Crystal; Case; Theory; Remark; Result
a-SiO2 in the dried state (surface concentration of free OH: 1.4/nm²) with Si sites that are strained and exposed; bis(cyclopentadienyl)ruthenium adsorbed, 1.45 nm² supercell; transition-state theory on HSE06-D3(BJ)//r2SCAN+rVV10; "not checked against measurements; one patch of a glass that a learned potential made; the slab has a lower form"; "Arrhenius activation energy of molecular desorption (250 °C) 0.77 eV; log10 of the rate constant of molecular desorption in s⁻¹ (150 °C) 7.1; log10 of the rate constant of molecular desorption in s⁻¹ (250 °C) 8.9; log10 of the rate constant of molecular desorption in s⁻¹ (350 °C) 10.1; log10 of the rate constant of molecular desorption in s⁻¹ (450 °C) 10.9"
β-Si3N4(0001) with a mixed termination of Si-H at 6.0 nm⁻² and NH at 6.0 nm⁻²; (cyclopentadienyl)tris(dimethylamido)hafnium adsorbed, 1.50 nm² supercell; transition-state theory on ωB97M-V//r2SCAN+rVV10; not checked against measurements; "Arrhenius activation energy of molecular desorption (250 °C) 0.81 eV; log10 of the rate constant of molecular desorption in s⁻¹ (150 °C) 9.0; log10 of the rate constant of molecular desorption in s⁻¹ (250 °C) 10.9; log10 of the rate constant of molecular desorption in s⁻¹ (350 °C) 12.1; log10 of the rate constant of molecular desorption in s⁻¹ (450 °C) 13.0"
bare Mo(110) surface; "triisobutylaluminium adsorbed on a full inhibitor layer of (dimethylamino)trimethylsilane (bound by SiMe3(NMe2) → SiC5H14N* + ½ H2; 2.0 per nm²), less one molecule per cell,, 1.54 nm² supercell"; transition-state theory on optB88-vdW//r2SCAN+rVV10; "not checked against measurements; with estimated vibrations"; "Arrhenius activation energy of molecular desorption (250 °C) 2.22 eV; log10 of the rate constant of molecular desorption in s⁻¹ (150 °C) -5.8; log10 of the rate constant of molecular desorption in s⁻¹ (250 °C) -0.8; log10 of the rate constant of molecular desorption in s⁻¹ (350 °C) 2.7"
W(110) with a (2×1) overlayer of 0.5 ML O in threefold hollow sites; "bis(ethylcyclopentadienyl)ruthenium adsorbed on a full inhibitor layer of butanethiol (bound by BuSH → C4H9S* + ½ H2; 5.3 per nm²), 1.70 nm² supercell"; transition-state theory on r2SCAN+rVV10; "not checked against measurements; with estimated vibrations"; "Arrhenius activation energy of molecular desorption (250 °C) 0.54 eV; log10 of the prefactor of molecular desorption in s⁻¹ (250 °C) 18.2; log10 of the rate constant of molecular desorption in s⁻¹ (150 °C) 11.8; log10 of the rate constant of molecular desorption in s⁻¹ (250 °C) 13.0"
bare Cu(111); "H2O adsorbed on a full inhibitor layer of diethyl sulfide (bound by Et2S → C4H9S* + ½ H2; 2.7 per nm²), 1.48 nm² cell"; transition-state theory on rev-vdW-DF2//r2SCAN+rVV10; r2SCAN+rVV10 missed its lab check on layers' densities and losses; "Arrhenius activation energy of molecular desorption (250 °C) 0.26 eV; log10 of the rate constant of molecular desorption in s⁻¹ (150 °C) 12.0; log10 of the rate constant of molecular desorption in s⁻¹ (250 °C) 12.7; log10 of the rate constant of molecular desorption in s⁻¹ (350 °C) 13.1"
bare amorphous HfO2 substrate; "MoO2Cl2 adsorbed on a full inhibitor layer of aniline (bound by aniline → C6H6N* + H*; 1.7 per nm²), 1.19 nm² supercell"; transition-state theory on HSE06-D3(BJ)//r2SCAN+rVV10; "not checked against measurements; one patch of a glass that a learned potential made; with estimated vibrations"; "Arrhenius activation energy of molecular desorption (400 °C) 1.69 eV; log10 of the rate constant of molecular desorption in s⁻¹ (250 °C) 0.7; log10 of the rate constant of molecular desorption in s⁻¹ (400 °C) 4.4; log10 of the rate constant of molecular desorption in s⁻¹ (550 °C) 6.7"
a-InGaZnO4 (6.9 OH/nm²); MoF6 adsorbed, 1.16 nm² supercell; transition-state theory on rev-vdW-DF2//r2SCAN+rVV10; "not checked against measurements; a lower, reacted state exists; includes a rearrangement of the surface; one patch of a glass that a learned potential made; the slab has a lower form"; "Arrhenius activation energy of molecular desorption (250 °C) 1.69 eV; log10 of the rate constant of molecular desorption in s⁻¹ (150 °C) -2.3; log10 of the rate constant of molecular desorption in s⁻¹ (250 °C) 1.6; log10 of the rate constant of molecular desorption in s⁻¹ (350 °C) 4.2; log10 of the rate constant of molecular desorption in s⁻¹ (450 °C) 6.0"
bare Ru(0001) surface; "dimethylbis(methylcyclopentadienyl)hafnium adsorbed on a full inhibitor layer of aniline (bound by aniline → C6H6N* + ½ H2; 1.9 per nm²), less one molecule per cell,, 1.57 nm² supercell"; transition-state theory on r2SCAN+rVV10; "not checked against measurements; with estimated vibrations"; "Arrhenius activation energy of molecular desorption (250 °C) 2.50 eV; log10 of the prefactor of molecular desorption in s⁻¹ (250 °C) 19.7; log10 of the rate constant of molecular desorption in s⁻¹ (150 °C) -10.1; log10 of the rate constant of molecular desorption in s⁻¹ (250 °C) -4.4; log10 of the rate constant of molecular desorption in s⁻¹ (350 °C) -0.5"
bare TiN(100); "H2 adsorbed on a full inhibitor layer of 1-hexyne (bound by BuCCH → C6H9* + ½ H2; 5.6 per nm²), 1.78 nm² cell"; transition-state theory on optB88-vdW//r2SCAN+rVV10; "r2SCAN+rVV10 missed its lab check on layers' densities and losses; may be too slow, as its settled product isn't used"; "Arrhenius activation energy of molecular desorption (250 °C) 0.19 eV; log10 of the rate constant of molecular desorption in s⁻¹ (150 °C) 12.4; log10 of the rate constant of molecular desorption in s⁻¹ (250 °C) 12.9"
bare (010) surface plane of NiSi (Pnma indexing, shortest cell edge along b); MoO2Cl2 adsorbed, 1.13 nm² supercell; transition-state theory on rev-vdW-DF2//r2SCAN+rVV10; "not checked against measurements; a structure isn't fully relaxed; includes a rearrangement of the surface; the adsorbed molecule has a nearly broken bond; the slab has a lower form"; "Arrhenius activation energy of molecular desorption (250 °C) 3.01 eV; log10 of the rate constant of molecular desorption in s⁻¹ (150 °C) -18.0; log10 of the rate constant of molecular desorption in s⁻¹ (250 °C) -11.1; log10 of the rate constant of molecular desorption in s⁻¹ (350 °C) -6.5; log10 of the rate constant of molecular desorption in s⁻¹ (450 °C) -3.2"
bare Pt(111); "MoCl5 adsorbed on a full inhibitor layer of butylphosphonic acid (bound by BuPO3H2 → PC4H10O3* + ½ H2; 4.8 per nm²), less one molecule per cell,, 1.67 nm² cell"; transition-state theory on r2SCAN+rVV10; "not checked against measurements; the reference layer relaxed to a lower form; with estimated vibrations"; "Arrhenius activation energy of molecular desorption (400 °C) 2.01 eV; log10 of the prefactor of molecular desorption in s⁻¹ (400 °C) 18.2; log10 of the rate constant of molecular desorption in s⁻¹ (250 °C) -1.3; log10 of the rate constant of molecular desorption in s⁻¹ (400 °C) 3.1; log10 of the rate constant of molecular desorption in s⁻¹ (550 °C) 5.8"
F-terminated amorphous Al2O3 (7.2 F nm⁻²); "tricarbonyl(trimethylenemethane)ruthenium adsorbed on a full inhibitor layer of aniline (bound by aniline → aniline*; 0.9 per nm²), 1.11 nm² supercell"; transition-state theory on r2SCAN+rVV10; "not checked against measurements; one patch of a glass that a learned potential made; the slab has a lower form; with estimated vibrations"; "Arrhenius activation energy of molecular desorption (250 °C) 0.63 eV; log10 of the prefactor of molecular desorption in s⁻¹ (250 °C) 17.6; log10 of the rate constant of molecular desorption in s⁻¹ (150 °C) 10.1; log10 of the rate constant of molecular desorption in s⁻¹ (250 °C) 11.5; log10 of the rate constant of molecular desorption in s⁻¹ (350 °C) 12.5"
bare WC(0001), ending in W; "MoO2Cl2 adsorbed on a full inhibitor layer of (dimethylamino)trimethylsilane (bound by SiMe3(NMe2) → SiC4H12N* + CH3*; 1.1 per nm²), 0.88 nm² cell"; transition-state theory on optB88-vdW//r2SCAN+rVV10; "not checked against measurements; with estimated vibrations"; "Arrhenius activation energy of molecular desorption (400 °C) 3.53 eV; log10 of the rate constant of molecular desorption in s⁻¹ (250 °C) -15.6; log10 of the rate constant of molecular desorption in s⁻¹ (400 °C) -8.0; log10 of the rate constant of molecular desorption in s⁻¹ (550 °C) -3.2"
amorphous Ta2O5 with 4.7 OH per nm², carrying the product of O-H* + Ru(acac)3 → O-Ru(acac)2* + Hacac; H2 adsorbed, 1.27 nm² cell; transition-state theory on rev-vdW-DF2//r2SCAN+rVV10; "not checked against measurements; a structure isn't fully relaxed; one patch of a glass that a learned potential made; the slab has a lower form"; "Arrhenius activation energy of molecular desorption (250 °C) 0.50 eV; log10 of the rate constant of molecular desorption in s⁻¹ (150 °C) 9.3; log10 of the rate constant of molecular desorption in s⁻¹ (250 °C) 10.4; log10 of the rate constant of molecular desorption in s⁻¹ (350 °C) 11.2; log10 of the rate constant of molecular desorption in s⁻¹ (450 °C) 11.7"
wurtzite CoO(0001) with 5.7 bridging OH per nm² (a model of cobalt's native oxide), carrying the product of Ru(EtCp)2 → C14H17Ru* + H* (by C-H scission, and then H2O leaves to the gas, taking the surface's OH with it); H2 adsorbed, 1.40 nm² cell; transition-state theory on optB88-vdW//r2SCAN+rVV10; "not checked against measurements; the precursor's own reaction is doubtful; this method nearly closes the oxide's gap"; "Arrhenius activation energy of molecular desorption (250 °C) 0.04 eV; log10 of the rate constant of molecular desorption in s⁻¹ (150 °C) 12.2; log10 of the rate constant of molecular desorption in s⁻¹ (250 °C) 12.3; log10 of the rate constant of molecular desorption in s⁻¹ (350 °C) 12.4; log10 of the rate constant of molecular desorption in s⁻¹ (450 °C) 12.4"
hydroxylated wurtzite ZnO(0001), with 5.6 bridging OH per nm²; "bis(ethylcyclopentadienyl)ruthenium adsorbed on a full inhibitor layer of (dimethylamino)trimethylsilane (bound by SiMe3(NMe2) + H* → SiC3H9* + C2H7N; 2.8 per nm²), less one molecule per cell,, 1.44 nm² cell"; transition-state theory on r2SCAN+rVV10; "not checked against measurements; the polar slab has an unscreened field; with estimated vibrations"; "Arrhenius activation energy of molecular desorption (250 °C) 0.92 eV; log10 of the prefactor of molecular desorption in s⁻¹ (250 °C) 18.2; log10 of the rate constant of molecular desorption in s⁻¹ (150 °C) 7.2; log10 of the rate constant of molecular desorption in s⁻¹ (250 °C) 9.4; log10 of the rate constant of molecular desorption in s⁻¹ (350 °C) 10.8"
native-oxide model for ruthenium consisting of a disordered RuO2 layer on Ru(0001) with 3.8 OH per square nanometre; tetrakis(dimethylamido)zirconium adsorbed, 1.57 nm² supercell; transition-state theory on r2SCAN+rVV10; "not checked against measurements; includes a change of the surface's moments; includes a rearrangement of the surface; one patch of a glass that a learned potential made"; "Arrhenius activation energy of molecular desorption (250 °C) 3.70 eV; log10 of the prefactor of molecular desorption in s⁻¹ (250 °C) 22.9; log10 of the rate constant of molecular desorption in s⁻¹ (150 °C) -21.2; log10 of the rate constant of molecular desorption in s⁻¹ (250 °C) -12.8; log10 of the rate constant of molecular desorption in s⁻¹ (350 °C) -7.1; log10 of the rate constant of molecular desorption in s⁻¹ (450 °C) -3.0"